Calculated properties

When LuVRh2SbAs (P-4m2, tetragonal) is calculated with r2SCAN, the net spin moment is 0.0 μB/atom. When ordered MgIn1.5Al0.5O4 (C2/m, monoclinic) is calculated with r2SCAN, the net spin moment is 0.0 μB/atom. When Hf3Ti2GeB8 (P-6m2, hexagonal) is calculated with PBEsol, the net spin moment is 0.0 μB/atom. We ran HSE06 on ordered Hf0.5Zr0.5O2 (Pmma, orthorhombic) and found that its net spin moment is 0.0 μB/atom.